First-principles data

According to DFT (r2SCAN), Ru8Si [I4/mmm] (-2.4% uniaxial strain along [110]) has a mean transverse strain of 0.824 %.
According to hybrid DFT (HSE06), hexagonal CsZnP [P-6m2] (-2.4% uniaxial strain along [1-100]) has a mean transverse strain of 0.473 %.
According to DFT (PBEsol), U2Ni3Al [P63/mmc] (+1.6% uniaxial strain along [11-20]) has a mean transverse strain of -0.484 %.
At the DFT (r2SCAN) level, Ti4VGe3 [I4/mcm] (+1.2% uniaxial strain along [110]) shows a mean transverse strain of -0.241 %.
At the hybrid DFT (HSE06) level, CdZn2SeTe2 [P3m1] (-0.75% uniaxial strain along [11-20]) shows a mean transverse strain of 0.237 %.
According to DFT (r2SCAN), WC-type ZrTe (-2.4% uniaxial strain along [11-20]) has a mean transverse strain of 0.664 %.
At the DFT (r2SCAN) level, BaCuAg2In [I4mm] (-1.5% uniaxial strain along [001]) shows a mean transverse strain of 0.548 %.
According to hybrid DFT (HSE06), rhombohedral Ga2Al5P7 [R3m] (+1% uniaxial strain along [11-20]) has a mean transverse strain of -0.275 %.
At the DFT (PBEsol) level, tetragonal Np2Ni2In [P4/mbm] (+1.2% uniaxial strain along [110]) (remark: not the ground state) shows a mean transverse strain of -0.423 %.
According to DFT (PBEsol), hexagonal URhAl [P-62m] (+0.75% uniaxial strain along [0001]) has a mean transverse strain of -0.333 %.
According to hybrid DFT (HSE06), tetragonal PbGe4SiN8 [I-4] (-0.8% uniaxial strain along [001]) has a mean transverse strain of 0.292 %.
According to r²SCAN+rVV10, rhombohedral IrTe6Br3 [R-3c] (+1.5% uniaxial strain along [0001]) has a mean transverse strain of -0.401 %.
At the DFT (r2SCAN) level, tetragonal NbCrN [P4/nmm] (-0.5% uniaxial strain along [110]) shows a mean transverse strain of 0.096 %.
At the DFT (r2SCAN) level, Ti2AlC MAX phase [P63/mmc] (-2% uniaxial strain along [0001]) shows a mean transverse strain of 0.343 %.
According to DFT (PBEsol), rhombohedral RuCoNi2Si8 [R-3m] (-1% uniaxial strain along [1-100]) has a mean transverse strain of 0.333 %.
According to DFT (r2SCAN), hexagonal Sc3Sb2Te [P63/mmc] (+1% uniaxial strain along [1-100]) has a mean transverse strain of -0.283 %.
According to DFT (r2SCAN), rhombohedral YSc2In2N5 [R3m] (+1.5% uniaxial strain along [0001]) has a mean transverse strain of -0.283 %.
According to hybrid DFT (HSE06), tetragonal Rb2FeF5 [P4/mmm] (-3% uniaxial strain along [001]) has a mean transverse strain of 0.917 %.
According to DFT (PBEsol), wurtzite AlAs (+1% uniaxial strain along [0001]) has a mean transverse strain of -0.199 %.
At the DFT (r2SCAN) level, BaSr2Ti3O9 [P-3m1] (+0.8% uniaxial strain along [11-20]) shows a mean transverse strain of -0.180 %.
According to DFT (PBEsol), Ni8Zn [I4/mmm] (+1% uniaxial strain along [110]) has a mean transverse strain of -0.369 %.
According to DFT (PBEsol), rhombohedral FeCo5Pd [R3m] (-1.6% uniaxial strain along [11-20]) has a mean transverse strain of 0.490 %.
According to DFT (r2SCAN), rhombohedral In2Ga3P4Sb [R3m] (-4.5% uniaxial strain along [11-20]) has a mean transverse strain of 1.141 %.
At the r²SCAN+D3(BJ) level, hexagonal W2N3 [P63/mmc] (+1.2% uniaxial strain along [0001]) shows a mean transverse strain of -0.027 %.
At the DFT (r2SCAN) level, trigonal Hg3ZnS2Se2 [P3m1] (-0.5% uniaxial strain along [1-100]) shows a mean transverse strain of 0.168 %.
At the DFT (r2SCAN) level, Ti2Fe2Ir2SnAl [P-4m2] (-3% uniaxial strain along [110]) shows a mean transverse strain of 0.979 %.
According to DFT (PBEsol), hexagonal UCoAl4 [P-62m] (+2% uniaxial strain along [0001]) has a mean transverse strain of -0.545 %.
At the hybrid DFT (HSE06) level, trigonal MgZn5Se2Te4 [P3m1] (+1.5% uniaxial strain along [1-100]) shows a mean transverse strain of -0.420 %.
According to DFT (r2SCAN), W2Mo2CrN5 [P3m1] (-1.5% uniaxial strain along [0001]) has a mean transverse strain of 0.440 %.
At the DFT (r2SCAN) level, tetragonal Nb2Co3Al3 [P4mm] (+1.5% uniaxial strain along [110]) shows a mean transverse strain of -0.366 %.
According to DFT (r2SCAN), tetragonal Mo5Ge3 [I4/mcm] (-1.5% uniaxial strain along [001]) has a mean transverse strain of 0.380 %.
According to DFT (PBEsol), tetragonal Mn3N2 [I4/mmm] (+1.5% uniaxial strain along [001]) (remark: not the ground state) has a mean transverse strain of -0.420 %.